Relaxed structures from a DFT study of Ni substituting for Al at the coincidence interface of RuAl(110) with O-terminated α-quartz SiO2(0001)

They can include metastable forms and reference structures, such as a clean host or a free molecule. Learned potentials proposed many of the starting structures, and made any amorphous part.

A periodic cell (Al65NiO72Ru66Si30, net moment 0.2 μB), relaxed in r2SCAN with the first 38 atoms held:
234
Lattice="0 8.4365 0 -14.9137 0 0 -0.4803 -0.4658 24.4985" pbc="T T T"
Si -7.204 1.386 21.048
Si -12.244 1.448 21.085
Si -4.684 5.603 21.059
Si -9.737 5.685 21.062
Si -2.287 1.564 21.209
Si -14.626 5.866 21.15
O -5.94 1.934 21.897
O -3.353 5.96 21.913
O -13.342 0.714 22.037
O -10.944 1.733 22.004
O -10.786 4.905 22.041
O -5.75 5.009 22.131
O -13.321 6.007 22.081
O -8.534 6.11 22.073
O -8.107 0.61 22.187
O -1.005 1.626 22.215
O -3.445 1.168 22.319
O -0.766 5.387 22.341
Al -2.356 5.418 23.339
Al -5.171 1.172 23.378
Al -14.395 1.254 23.397
Ru -10.044 3.383 23.498
Ru -6.549 3.363 23.513
Al -11.093 0.989 23.643
Al -8.234 5.227 23.639
Al -11.251 5.661 23.627
Ru -9.485 7.542 23.556
Ru -12.856 7.611 23.581
Ru -3.693 7.573 23.608
Al -8.305 1.555 23.715
Ru -0.801 3.388 23.709
Al -14.129 5.356 23.68
Ru -6.838 7.683 23.672
Al -2.236 1.227 23.808
Ru -3.743 3.349 23.796
Al -5.337 5.646 23.759
Ru -0.823 7.485 23.801
Ru -12.723 3.238 23.884
Ru -6.243 1.714 1.102
Ru -12.247 1.819 1.054
Ru -3.241 5.907 1.109
Ru -9.246 5.956 1.141
Ru -0.345 6.009 1.146
Ru -9.262 1.724 1.184
Ru -0.248 1.699 1.197
Ru -3.342 1.762 1.181
Al -7.77 3.841 1.167
Al -4.849 3.868 1.248
Ru -12.218 5.904 1.167
Ru -6.304 5.965 1.179
Al -10.741 8.047 1.158
Al -4.76 8.051 1.201
Al -1.74 3.818 1.298
Al -13.836 3.888 1.336
Al -10.623 3.866 1.322
Al -13.647 8.057 1.26
Al -7.783 8.064 1.261
Al -1.864 8.104 1.276
Al -13.691 1.726 3.323
Al -10.76 1.741 3.317
Al -7.738 1.716 3.291
Al -4.817 1.741 3.304
Al -1.793 1.724 3.296
Ru -12.233 3.841 3.337
Ru -3.295 3.833 3.313
Ru -6.296 3.853 3.298
Al -10.726 5.935 3.317
Al -4.756 5.944 3.27
Al -13.729 5.952 3.318
Al -7.791 5.964 3.307
Al -1.803 5.955 3.312
Ru -12.203 8.049 3.31
Ru -9.27 8.064 3.317
Ru -6.265 8.05 3.32
Ru -3.309 8.065 3.308
Ru -0.292 8.056 3.303
Ru -9.218 3.824 3.358
Ru -0.31 3.837 3.382
Ru -6.27 1.73 5.429
Ru -3.298 1.737 5.391
Ru -0.288 1.731 5.423
Al -10.777 3.831 5.431
Al -7.716 3.843 5.442
Al -4.797 3.85 5.392
Al -1.827 3.841 5.438
Ru -0.313 5.946 5.436
Ru -6.264 5.965 5.397
Ru -3.283 5.959 5.405
Al -13.747 8.045 5.403
Al -10.701 8.056 5.441
Al -7.795 8.063 5.426
Al -4.766 8.067 5.423
Al -1.785 8.069 5.381
Ru -12.24 1.695 5.468
Ru -9.248 1.747 5.456
Al -13.678 3.841 5.462
Ru -9.254 5.927 5.459
Ru -12.227 5.961 5.465
Al -10.779 1.714 7.523
Al -7.741 1.714 7.526
Al -4.745 1.741 7.527
Al -1.814 1.754 7.452
Ru -0.308 3.837 7.514
Ru -3.356 3.861 7.51
Al -13.76 5.91 7.521
Al -10.744 5.932 7.535
Al -7.737 5.97 7.468
Al -4.765 5.98 7.465
Ru -6.29 8.081 7.513
Ru -3.221 8.071 7.49
Al -13.729 1.752 7.566
Ru -9.218 3.826 7.599
Ru -6.281 3.84 7.612
Al -1.804 5.956 7.562
Ru -12.265 8.036 7.564
Ru -0.279 8.061 7.574
Ru -12.157 3.816 7.704
Ru -9.286 8.059 7.745
Al -4.722 8.196 9.42
Al -1.862 3.966 9.452
Ru -9.303 1.648 9.595
Al -13.934 3.814 9.627
Ru -9.184 6.006 9.588
Ru -6.258 5.996 9.569
Ru -0.414 1.713 9.671
Ru -6.24 1.767 9.695
Al -4.761 3.843 9.706
Ru -7.826 3.871 9.703
Ru -12.312 5.833 9.669
Ru -13.649 8.027 9.683
Al -1.796 7.997 9.667
Ni -7.557 8.081 9.745
Ru -3.142 1.787 9.753
Ru -0.302 5.947 9.789
Ru -3.408 6.021 9.759
Ru -11.045 8.039 9.771
Ru -12.276 1.772 9.852
Ru -10.409 3.86 9.853
Ru -9.294 7.926 11.412
Al -7.807 1.741 11.524
Ru -12.215 3.593 11.495
Al -10.804 5.917 11.628
Al -4.895 6.723 11.591
Al -4.674 1.578 11.696
Al -1.477 2.596 11.729
Al -1.976 5.665 11.724
Al -7.61 5.984 11.729
Al -14.078 1.094 11.773
Al -13.6 6.276 11.929
Al -10.481 1.834 11.971
O -4.662 -0.026 12.637
O -2.266 3.988 12.654
O -7.667 4.598 12.778
O -14.471 8.014 12.804
O -8.902 2.379 12.887
O -13.547 4.632 12.859
O -11.971 6.63 12.939
O -6.29 6.694 12.873
O -10.452 0.364 13.045
O -14.928 2.37 12.963
O -4.548 2.671 13.053
O -1.808 6.646 13.142
Si -3.479 3.614 13.745
Si -8.399 3.649 13.794
Si -0.821 7.671 13.838
Si -5.718 7.909 13.799
Si -14.078 3.479 13.87
Si -11.245 7.709 13.933
O -1.676 0.526 14.346
O -6.807 0.555 14.289
O -4.184 4.953 14.314
O -9.642 4.39 14.54
O -12.933 2.667 14.712
O -12.347 0.086 14.787
O -7.415 3.035 14.936
O -14.987 4.306 14.919
O -10.222 6.938 14.93
O -2.735 2.868 14.971
O -15.041 6.996 15.135
O -4.972 7.312 15.096
Si -7.076 1.584 15.546
Si -12.348 1.459 15.639
Si -2.116 1.509 15.56
Si -9.672 5.591 15.636
Si -4.48 5.859 15.625
Si -14.663 5.604 15.835
O -10.843 1.761 16.153
O -13.095 5.662 16.212
O -8.176 5.826 16.208
O -8.312 1.056 16.448
O -5.726 1.689 16.413
O -0.802 1.887 16.405
O -3.1 6.043 16.435
O -3.206 0.86 16.564
O -5.627 5.228 16.581
O -13.266 1.199 16.937
O -10.628 5.161 16.866
Si -9.707 1.325 17.236
O -0.608 5.437 17.181
Si -7.064 5.411 17.319
Si -4.564 1.142 17.392
Si -12.103 5.421 17.464
Si -14.732 1.384 17.569
Si -2.146 5.546 17.633
O -10.111 -0.042 18.015
O -4.999 -0.248 18.072
O -7.466 4.041 18.085
O -2.606 4.088 18.12
O -0.371 -0.003 18.179
O -9.561 2.519 18.313
O -12.603 4.121 18.281
O -6.997 6.581 18.434
O -12.09 6.708 18.44
O -4.344 2.219 18.581
O -14.662 2.494 18.737
O -2.196 6.611 18.847
Si -8.566 3.482 19.148
Si -6.03 7.63 19.184
Si -11.09 7.769 19.151
Si -3.543 3.439 19.251
Si -13.638 3.56 19.385
Si -1.23 7.785 19.379
O -6.891 0.394 19.813
O -11.957 0.532 19.788
O -4.533 4.553 19.837
O -9.345 4.719 19.822
O -14.523 4.759 19.999
O -2.176 0.449 20.069
O -10.295 7.033 20.347
O -7.914 2.658 20.361
O -5.216 6.968 20.394
O -2.615 2.957 20.493
O -15.123 7.243 20.502
O -12.827 2.867 20.583

A periodic cell (Al65NiO72Ru66Si30, net moment 2.1 μB), relaxed in r2SCAN with the first 38 atoms held:
234
Lattice="0 8.4365 0 -14.9137 0 0 -0.4803 -0.4658 24.4985" pbc="T T T"
Si -7.204 1.386 21.048
Si -12.244 1.448 21.085
Si -4.684 5.603 21.059
Si -9.737 5.685 21.062
Si -2.287 1.564 21.209
Si -14.626 5.866 21.15
O -5.94 1.934 21.897
O -3.353 5.96 21.913
O -13.342 0.714 22.037
O -10.944 1.733 22.004
O -10.786 4.905 22.041
O -5.75 5.009 22.131
O -13.321 6.007 22.081
O -8.534 6.11 22.073
O -8.107 0.61 22.187
O -1.005 1.626 22.215
O -3.445 1.168 22.319
O -0.766 5.387 22.341
Al -2.356 5.418 23.339
Al -5.171 1.172 23.378
Al -14.395 1.254 23.397
Ru -10.044 3.383 23.498
Ru -6.549 3.363 23.513
Al -11.093 0.989 23.643
Al -8.234 5.227 23.639
Al -11.251 5.661 23.627
Ru -9.485 7.542 23.556
Ru -12.856 7.611 23.581
Ru -3.693 7.573 23.608
Al -8.305 1.555 23.715
Ru -0.801 3.388 23.709
Al -14.129 5.356 23.68
Ru -6.838 7.683 23.672
Al -2.236 1.227 23.808
Ru -3.743 3.349 23.796
Al -5.337 5.646 23.759
Ru -0.823 7.485 23.801
Ru -12.723 3.238 23.884
Ru -6.24 1.723 1.1
Ru -12.249 1.827 1.053
Ru -3.24 5.917 1.11
Ru -9.245 5.966 1.139
Ru -0.344 6.017 1.147
Ru -9.263 1.732 1.181
Ru -0.247 1.707 1.198
Ru -3.34 1.769 1.181
Al -7.77 3.847 1.162
Al -4.844 3.878 1.242
Ru -12.219 5.914 1.167
Ru -6.304 5.973 1.179
Al -10.742 8.054 1.158
Al -4.758 8.059 1.198
Al -1.737 3.828 1.295
Al -13.837 3.898 1.333
Al -10.626 3.877 1.316
Al -13.649 8.066 1.259
Al -7.782 8.075 1.258
Al -1.862 8.113 1.278
Al -13.692 1.745 3.324
Al -7.732 1.735 3.281
Al -1.792 1.742 3.295
Al -10.76 1.758 3.311
Al -4.815 1.758 3.302
Ru -9.22 3.843 3.341
Ru -12.237 3.863 3.333
Ru -6.289 3.874 3.282
Ru -3.288 3.852 3.305
Al -13.729 5.974 3.321
Al -10.725 5.958 3.315
Al -7.795 5.984 3.309
Al -4.749 5.962 3.269
Al -1.8 5.973 3.314
Ru -12.208 8.069 3.308
Ru -9.268 8.085 3.31
Ru -6.261 8.067 3.317
Ru -3.306 8.083 3.311
Ru -0.292 8.074 3.308
Ru -0.308 3.858 3.382
Ru -9.241 1.773 5.44
Ru -6.268 1.759 5.423
Ru -3.295 1.759 5.39
Ru -0.29 1.761 5.42
Al -10.792 3.862 5.402
Al -7.71 3.873 5.403
Al -4.775 3.874 5.371
Al -1.824 3.868 5.437
Ru -6.257 5.986 5.388
Ru -3.276 5.988 5.409
Ru -0.312 5.976 5.446
Al -13.753 8.079 5.414
Al -10.71 8.089 5.429
Al -7.789 8.087 5.417
Al -4.764 8.092 5.426
Al -1.78 8.094 5.391
Ru -12.238 1.725 5.464
Al -13.68 3.874 5.46
Ru -12.23 6.003 5.473
Ru -9.263 5.956 5.462
Al -1.815 1.785 7.446
Al -7.739 1.741 7.529
Al -13.726 1.799 7.537
Al -10.737 1.755 7.509
Al -4.735 1.77 7.541
Ru -9.235 3.869 7.504
Ru -6.26 3.867 7.538
Ru -3.338 3.888 7.512
Ru -0.307 3.868 7.522
Al -13.767 5.952 7.529
Al -7.722 6.023 7.459
Al -4.753 6.015 7.467
Ru -6.27 8.119 7.502
Ru -3.209 8.098 7.503
Al -10.765 5.979 7.573
Al -1.795 5.989 7.578
Ru -12.282 8.081 7.603
Ru -0.276 8.099 7.612
Ru -12.155 3.871 7.687
Ru -9.325 8.081 7.675
Al -4.71 8.228 9.437
Ru -7.847 3.985 9.546
Al -1.846 3.987 9.484
Ru -9.244 1.705 9.646
Ru -0.401 1.734 9.646
Al -13.93 3.836 9.639
Ru -6.233 6 9.584
Ru -9.154 6.106 9.634
Ru -12.179 1.835 9.712
Ru -6.229 1.842 9.721
Al -4.746 3.859 9.677
Ru -12.38 5.9 9.714
Al -1.815 8.011 9.721
Ru -13.664 8.15 9.724
Al -7.533 8.171 9.68
Ru -3.107 1.792 9.771
Ru -10.416 3.922 9.784
Ru -3.404 6.033 9.761
Ru -0.293 5.989 9.796
Ru -11.038 8.087 9.793
Al -7.723 2.513 11.547
Ru -12.218 3.611 11.467
Ru -9.237 7.801 11.483
Ni -13.79 1.562 11.605
Al -10.82 5.891 11.645
Al -4.923 6.691 11.598
Al -4.715 1.536 11.705
Al -7.549 5.796 11.744
Al -1.42 2.529 11.805
Al -2.059 5.622 11.763
Al -10.492 1.778 11.907
Al -13.589 6.29 12.087
O -4.782 -0.102 12.618
O -2.324 3.925 12.641
O -7.504 4.212 12.656
O -9.006 2.376 12.923
O -13.502 4.605 12.879
O -14.527 7.573 12.898
O -10.46 0.357 13.025
O -14.962 2.418 13.011
O -6.343 6.548 12.957
O -11.906 6.593 12.992
O -4.568 2.575 13.101
O -2.002 6.546 13.227
Si -3.497 3.541 13.767
Si -5.778 7.817 13.827
Si -14.077 3.476 13.897
Si -8.417 3.578 13.852
Si -0.907 7.514 13.873
Si -11.238 7.733 13.951
O -6.853 0.468 14.339
O -1.689 0.472 14.283
O -4.227 4.857 14.357
O -9.535 4.558 14.461
O -12.917 2.686 14.743
O -12.364 0.095 14.783
O -14.977 4.324 14.937
O -2.712 2.81 14.971
O -7.484 2.963 15.012
O -10.192 7.034 14.987
O -4.963 7.256 15.098
O -0.353 6.967 15.304
Si -2.091 1.435 15.526
Si -12.341 1.461 15.646
Si -7.081 1.506 15.592
Si -4.469 5.807 15.644
Si -9.645 5.673 15.652
Si -14.704 5.595 15.9
O -10.815 1.742 16.138
O -13.125 5.722 16.223
O -8.161 5.862 16.261
O -5.702 1.651 16.401
O -0.764 1.812 16.358
O -3.082 5.994 16.44
O -8.293 0.995 16.526
O -3.177 0.819 16.567
O -5.622 5.21 16.621
O -10.647 5.154 16.807
O -13.229 1.196 16.965
Si -9.712 1.303 17.255
O -0.592 5.328 17.268
Si -4.538 1.11 17.387
Si -12.112 5.421 17.444
Si -7.053 5.405 17.361
Si -14.715 1.364 17.559
Si -2.141 5.512 17.657
O -10.127 -0.058 18.029
O -4.995 -0.275 18.067
O -7.477 4.026 18.093
O -2.635 4.066 18.139
O -15.262 -0.015 18.194
O -12.613 4.112 18.247
O -9.579 2.51 18.322
O -6.988 6.559 18.488
O -12.076 6.677 18.457
O -4.35 2.189 18.584
O -14.676 2.497 18.712
O -2.198 6.609 18.845
Si -8.581 3.473 19.155
Si -6.017 7.63 19.198
Si -11.1 7.755 19.167
Si -3.572 3.419 19.262
Si -13.645 3.556 19.362
Si -1.23 7.782 19.379
O -6.879 0.402 19.811
O -11.97 0.515 19.798
O -4.56 4.543 19.841
O -9.355 4.719 19.817
O -14.512 4.755 20.003
O -2.172 0.455 20.063
O -7.929 2.654 20.37
O -10.292 7.038 20.363
O -5.196 6.983 20.41
O -2.64 2.958 20.509
O -15.133 7.241 20.511
O -12.825 2.858 20.555

A periodic cell (Al65NiO72Ru66Si30, net moment 2.2 μB), relaxed in r2SCAN with the first 38 atoms held:
234
Lattice="0 8.4365 0 -14.9137 0 0 -0.4803 -0.4658 24.4985" pbc="T T T"
Si -7.204 1.386 21.048
Si -12.244 1.448 21.085
Si -4.684 5.603 21.059
Si -9.737 5.685 21.062
Si -2.287 1.564 21.209
Si -14.626 5.866 21.15
O -5.94 1.934 21.897
O -3.353 5.96 21.913
O -13.342 0.714 22.037
O -10.944 1.733 22.004
O -10.786 4.905 22.041
O -5.75 5.009 22.131
O -13.321 6.007 22.081
O -8.534 6.11 22.073
O -8.107 0.61 22.187
O -1.005 1.626 22.215
O -3.445 1.168 22.319
O -0.766 5.387 22.341
Al -2.356 5.418 23.339
Al -5.171 1.172 23.378
Al -14.395 1.254 23.397
Ru -10.044 3.383 23.498
Ru -6.549 3.363 23.513
Al -11.093 0.989 23.643
Al -8.234 5.227 23.639
Al -11.251 5.661 23.627
Ru -9.485 7.542 23.556
Ru -12.856 7.611 23.581
Ru -3.693 7.573 23.608
Al -8.305 1.555 23.715
Ru -0.801 3.388 23.709
Al -14.129 5.356 23.68
Ru -6.838 7.683 23.672
Al -2.236 1.227 23.808
Ru -3.743 3.349 23.796
Al -5.337 5.646 23.759
Ru -0.823 7.485 23.801
Ru -12.723 3.238 23.884
Ru -6.242 1.716 1.103
Ru -12.248 1.82 1.054
Ru -3.242 5.91 1.111
Ru -9.246 5.957 1.141
Ru -0.344 6.009 1.147
Ru -9.262 1.725 1.183
Ru -0.249 1.699 1.198
Ru -3.342 1.761 1.183
Al -7.768 3.842 1.165
Al -4.847 3.869 1.248
Ru -12.218 5.904 1.167
Ru -6.304 5.965 1.179
Al -10.74 8.048 1.156
Al -4.762 8.053 1.201
Al -1.741 3.819 1.298
Al -13.837 3.889 1.337
Al -10.623 3.867 1.32
Al -13.649 8.058 1.256
Al -7.78 8.066 1.259
Al -1.866 8.105 1.275
Al -13.693 1.729 3.325
Al -10.757 1.741 3.316
Al -7.737 1.718 3.292
Al -4.816 1.743 3.309
Al -1.794 1.729 3.301
Ru -12.231 3.843 3.337
Ru -3.294 3.837 3.314
Ru -6.295 3.856 3.294
Al -10.725 5.939 3.32
Al -4.757 5.947 3.271
Al -13.726 5.956 3.319
Al -7.79 5.967 3.31
Al -1.803 5.957 3.311
Ru -12.206 8.053 3.302
Ru -9.267 8.066 3.311
Ru -6.263 8.054 3.322
Ru -3.308 8.068 3.308
Ru -0.295 8.06 3.298
Ru -9.218 3.826 3.351
Ru -0.31 3.841 3.386
Ru -6.271 1.737 5.432
Ru -3.296 1.733 5.4
Ru -0.288 1.73 5.431
Al -10.777 3.834 5.429
Al -7.718 3.845 5.434
Al -1.826 3.846 5.438
Al -4.789 3.851 5.387
Ru -6.263 5.96 5.399
Ru -3.281 5.97 5.405
Ru -0.312 5.959 5.434
Al -13.748 8.05 5.391
Al -10.711 8.058 5.418
Al -7.787 8.064 5.421
Al -4.771 8.069 5.426
Al -1.781 8.073 5.382
Ru -12.239 1.7 5.466
Ru -9.249 1.749 5.457
Al -13.678 3.845 5.458
Ru -9.253 5.928 5.464
Ru -12.226 5.964 5.468
Al -10.786 1.718 7.535
Al -7.743 1.705 7.537
Al -4.74 1.741 7.533
Al -1.809 1.773 7.463
Ru -0.299 3.845 7.513
Ru -3.355 3.864 7.515
Al -13.76 5.913 7.514
Al -7.729 5.986 7.486
Al -4.758 5.985 7.462
Ru -6.265 8.083 7.514
Ru -3.177 8.072 7.516
Al -13.725 1.763 7.558
Ru -9.213 3.828 7.585
Ru -6.287 3.835 7.589
Al -10.745 5.932 7.556
Al -1.802 5.949 7.552
Ru -12.29 8.036 7.55
Ru -0.303 8.065 7.629
Ru -12.155 3.821 7.704
Ru -9.332 8.058 7.652
Al -1.848 3.95 9.449
Al -4.674 8.195 9.434
Ru -9.299 1.657 9.615
Al -13.935 3.833 9.626
Ru -9.165 6.022 9.62
Ru -6.21 5.953 9.595
Ru -0.393 1.724 9.652
Ru -6.214 1.785 9.719
Ru -3.135 1.782 9.745
Al -4.744 3.839 9.698
Ru -7.822 3.882 9.684
Ru -12.336 5.845 9.679
Ru -3.373 6.026 9.734
Ru -13.665 8.037 9.67
Ru -11.018 8.051 9.736
Al -7.556 8.09 9.665
Ni -1.781 8.054 9.697
Ru -10.4 3.875 9.835
Ru -0.321 5.973 9.762
Ru -12.292 1.776 9.866
Al -7.801 1.849 11.527
Ru -12.221 3.597 11.484
Ru -9.283 7.885 11.47
Al -10.826 5.923 11.629
Al -4.871 6.719 11.596
Al -4.642 1.567 11.709
Al -1.521 2.555 11.713
Al -1.976 5.669 11.713
Al -14.107 1.09 11.773
Al -7.584 5.945 11.75
Al -13.605 6.286 11.931
Al -10.487 1.822 11.97
O -4.643 -0.038 12.649
O -2.268 3.983 12.639
O -13.564 4.631 12.843
O -7.632 4.574 12.816
O -14.478 7.995 12.796
O -8.916 2.394 12.896
O -11.98 6.641 12.944
O -6.279 6.693 12.877
O -14.94 2.359 12.96
O -10.454 0.382 13.075
O -4.542 2.661 13.068
O -1.811 6.63 13.143
Si -3.47 3.614 13.744
Si -8.406 3.648 13.822
Si -0.828 7.661 13.837
Si -5.71 7.906 13.805
Si -14.087 3.473 13.858
Si -11.254 7.718 13.943
O -1.681 0.517 14.344
O -6.801 0.553 14.293
O -4.178 4.953 14.314
O -9.65 4.403 14.548
O -12.934 2.668 14.7
O -12.364 0.086 14.797
O -14.988 4.303 14.914
O -10.233 6.946 14.942
O -2.721 2.871 14.969
O -7.439 3.021 14.967
O -15.044 6.99 15.134
O -4.971 7.308 15.105
Si -12.35 1.467 15.637
Si -2.113 1.507 15.557
Si -7.08 1.568 15.558
Si -9.677 5.601 15.647
Si -4.478 5.853 15.627
Si -14.662 5.598 15.832
O -10.839 1.76 16.145
O -13.095 5.657 16.21
O -8.177 5.831 16.212
O -5.727 1.681 16.421
O -0.795 1.879 16.399
O -3.1 6.038 16.439
O -8.312 1.03 16.458
O -3.203 0.864 16.564
O -5.628 5.22 16.579
O -13.259 1.217 16.944
O -10.628 5.167 16.878
Si -9.711 1.317 17.235
O -0.606 5.43 17.179
Si -7.063 5.41 17.32
Si -4.561 1.14 17.396
Si -12.108 5.42 17.467
Si -14.729 1.386 17.569
Si -2.142 5.543 17.634
O -10.124 -0.047 18.012
O -4.991 -0.25 18.078
O -7.468 4.042 18.085
O -2.602 4.086 18.124
O -0.364 -0.003 18.18
O -9.561 2.514 18.31
O -12.606 4.118 18.281
O -6.991 6.58 18.435
O -12.103 6.706 18.446
O -4.343 2.22 18.584
O -14.67 2.496 18.738
O -2.19 6.611 18.846
Si -8.568 3.479 19.147
Si -6.027 7.63 19.185
Si -11.098 7.765 19.152
Si -3.543 3.439 19.253
Si -13.642 3.559 19.386
Si -1.226 7.786 19.379
O -6.89 0.395 19.813
O -11.961 0.531 19.789
O -4.533 4.555 19.836
O -9.347 4.716 19.822
O -14.524 4.759 19.999
O -2.173 0.451 20.067
O -10.298 7.031 20.346
O -7.916 2.656 20.361
O -5.216 6.97 20.398
O -2.617 2.959 20.497
O -15.122 7.244 20.504
O -12.83 2.866 20.583

A periodic cell (Al65NiO72Ru66Si30, net moment 2.9 μB), relaxed in r2SCAN with the first 38 atoms held:
234
Lattice="0 8.4365 0 -14.9137 0 0 -0.4803 -0.4658 24.4985" pbc="T T T"
Si -7.204 1.386 21.048
Si -12.244 1.448 21.085
Si -4.684 5.603 21.059
Si -9.737 5.685 21.062
Si -2.287 1.564 21.209
Si -14.626 5.866 21.15
O -5.94 1.934 21.897
O -3.353 5.96 21.913
O -13.342 0.714 22.037
O -10.944 1.733 22.004
O -10.786 4.905 22.041
O -5.75 5.009 22.131
O -13.321 6.007 22.081
O -8.534 6.11 22.073
O -8.107 0.61 22.187
O -1.005 1.626 22.215
O -3.445 1.168 22.319
O -0.766 5.387 22.341
Al -2.356 5.418 23.339
Al -5.171 1.172 23.378
Al -14.395 1.254 23.397
Ru -10.044 3.383 23.498
Ru -6.549 3.363 23.513
Al -11.093 0.989 23.643
Al -8.234 5.227 23.639
Al -11.251 5.661 23.627
Ru -9.485 7.542 23.556
Ru -12.856 7.611 23.581
Ru -3.693 7.573 23.608
Al -8.305 1.555 23.715
Ru -0.801 3.388 23.709
Al -14.129 5.356 23.68
Ru -6.838 7.683 23.672
Al -2.236 1.227 23.808
Ru -3.743 3.349 23.796
Al -5.337 5.646 23.759
Ru -0.823 7.485 23.801
Ru -12.723 3.238 23.884
Ru -6.244 1.715 1.103
Ru -12.248 1.819 1.053
Ru -3.244 5.907 1.108
Ru -9.247 5.956 1.14
Ru -0.345 6.008 1.144
Ru -9.263 1.724 1.183
Ru -0.249 1.698 1.196
Ru -3.343 1.762 1.181
Al -7.77 3.841 1.163
Al -4.85 3.868 1.246
Ru -12.218 5.903 1.166
Ru -6.305 5.965 1.179
Al -10.741 8.047 1.156
Al -4.762 8.052 1.198
Al -1.74 3.817 1.296
Al -13.837 3.887 1.334
Al -10.624 3.865 1.319
Al -13.649 8.057 1.256
Al -7.783 8.065 1.258
Al -1.867 8.103 1.274
Al -13.693 1.725 3.322
Al -10.758 1.738 3.316
Al -7.74 1.714 3.292
Al -4.821 1.742 3.305
Al -1.795 1.724 3.295
Ru -12.233 3.839 3.336
Ru -3.297 3.832 3.307
Ru -6.3 3.854 3.292
Al -10.724 5.936 3.317
Al -4.759 5.943 3.268
Al -13.727 5.952 3.314
Al -7.795 5.966 3.307
Al -1.808 5.954 3.304
Ru -12.207 8.049 3.304
Ru -9.27 8.064 3.31
Ru -6.266 8.05 3.319
Ru -3.313 8.065 3.306
Ru -0.295 8.055 3.298
Ru -9.218 3.823 3.35
Ru -0.31 3.836 3.38
Ru -6.276 1.734 5.429
Ru -3.3 1.733 5.39
Ru -0.29 1.726 5.421
Al -10.777 3.828 5.426
Al -7.722 3.842 5.437
Al -4.794 3.848 5.384
Al -1.833 3.837 5.43
Ru -0.32 5.942 5.419
Ru -6.268 5.957 5.395
Ru -3.286 5.958 5.398
Al -13.754 8.041 5.394
Al -10.711 8.053 5.421
Al -7.794 8.062 5.418
Al -4.772 8.065 5.423
Al -1.786 8.066 5.379
Ru -12.242 1.69 5.469
Ru -9.254 1.746 5.46
Al -13.679 3.835 5.457
Ru -9.253 5.923 5.463
Ru -12.225 5.957 5.46
Al -1.814 1.747 7.448
Al -10.792 1.708 7.539
Al -7.747 1.706 7.537
Al -4.746 1.741 7.531
Ru -0.316 3.828 7.502
Ru -3.356 3.858 7.506
Al -13.776 5.898 7.481
Al -10.729 5.929 7.548
Al -7.731 5.982 7.489
Al -4.762 5.98 7.457
Al -1.81 5.952 7.546
Ru -6.276 8.082 7.504
Ru -3.216 8.069 7.492
Al -13.728 1.751 7.562
Ru -9.218 3.824 7.594
Ru -6.29 3.834 7.589
Ru -12.292 8.013 7.565
Ru -0.273 8.052 7.584
Ru -12.153 3.824 7.695
Ru -9.33 8.053 7.652
Al -1.855 3.97 9.448
Al -4.705 8.205 9.425
Ru -9.308 1.661 9.613
Al -13.948 3.794 9.614
Ru -12.366 5.831 9.603
Ru -9.158 6.042 9.643
Ru -6.205 5.958 9.596
Ru -0.415 1.704 9.667
Ru -6.22 1.792 9.718
Al -4.743 3.831 9.691
Ru -7.829 3.898 9.688
Ru -0.277 5.951 9.733
Ru -13.65 8.04 9.694
Ru -11.038 8.049 9.746
Al -1.801 7.993 9.678
Al -7.547 8.101 9.659
Ru -3.129 1.785 9.757
Ru -3.401 6.021 9.759
Ru -12.296 1.783 9.883
Ru -10.403 3.88 9.852
Ru -9.272 7.937 11.447
Al -7.809 1.896 11.524
Ru -12.237 3.652 11.473
Al -10.871 5.966 11.599
Al -4.869 6.748 11.613
Al -4.658 1.579 11.712
Al -1.481 2.614 11.739
Al -1.962 5.674 11.717
Al -7.577 5.959 11.748
Al -14.102 1.11 11.796
Ni -13.568 6.369 11.81
Al -10.501 1.851 11.979
O -2.27 4.011 12.649
O -4.643 -0.022 12.659
O -7.619 4.596 12.822
O -14.514 8.153 12.84
O -8.928 2.441 12.887
O -13.405 4.532 12.892
O -6.285 6.719 12.875
O -14.956 2.4 12.952
O -11.791 6.584 13.006
O -10.427 0.417 13.082
O -4.529 2.674 13.066
O -1.79 6.671 13.11
Si -3.468 3.631 13.756
Si -8.405 3.678 13.829
Si -0.82 7.704 13.831
Si -5.713 7.922 13.817
Si -14.06 3.457 13.887
Si -11.164 7.715 13.971
O -6.801 0.571 14.298
O -4.184 4.97 14.315
O -1.732 0.522 14.358
O -9.637 4.445 14.554
O -12.973 2.582 14.736
O -12.307 0.028 14.831
O -14.972 4.325 14.899
O -2.72 2.895 14.984
O -7.443 3.033 14.968
O -10.099 7.023 14.992
O -15.058 7.016 15.135
O -4.984 7.313 15.117
Si -2.117 1.522 15.568
Si -7.082 1.583 15.566
Si -4.47 5.863 15.637
Si -12.349 1.406 15.666
Si -9.639 5.632 15.668
Si -14.656 5.624 15.815
O -10.847 1.755 16.173
O -13.091 5.677 16.21
O -8.137 5.805 16.241
O -5.73 1.696 16.428
O -0.783 1.879 16.395
O -3.086 6.052 16.435
O -8.309 1.041 16.467
O -3.203 0.893 16.589
O -5.595 5.214 16.608
O -10.619 5.198 16.877
O -13.258 1.15 16.973
Si -9.707 1.318 17.248
O -0.598 5.434 17.168
Si -7.031 5.393 17.349
Si -4.567 1.154 17.408
Si -12.104 5.432 17.462
Si -14.73 1.375 17.572
Si -2.131 5.541 17.627
O -10.106 -0.047 18.033
O -4.995 -0.242 18.081
O -7.437 4.024 18.113
O -2.602 4.084 18.113
O -0.39 -0.001 18.187
O -9.555 2.519 18.318
O -12.598 4.126 18.276
O -6.974 6.564 18.462
O -12.101 6.71 18.453
O -4.358 2.227 18.603
O -14.659 2.496 18.732
O -2.19 6.594 18.854
Si -8.562 3.479 19.157
Si -6.02 7.633 19.195
Si -11.096 7.766 19.158
Si -3.538 3.444 19.251
Si -13.634 3.562 19.378
Si -1.238 7.779 19.386
O -6.891 0.398 19.812
O -11.96 0.532 19.792
O -4.527 4.562 19.834
O -9.34 4.723 19.821
O -14.519 4.76 19.999
O -2.188 0.44 20.078
O -7.927 2.658 20.381
O -10.302 7.033 20.358
O -5.207 6.981 20.411
O -2.61 2.959 20.494
O -15.127 7.245 20.51
O -12.827 2.867 20.581
